Calculated properties

nitrogen on the oxygen site near the interface of a-HfO2 on a-InGaZn4O7, layer: amorphous HfO2, distance from interface 2: 0.7 Å, bonded atoms: 3 Hf; HISS (remark: one site in one model; the defect moves or rebonds away from this site; includes a wider rearrangement of the stack; not converged with the cell's size; its depth differs with its charge; the same calculation in HSE06 missed its lab check); (+5/+4) charge transition level above the a-InGaZn4O7 VBM: 2.20 eV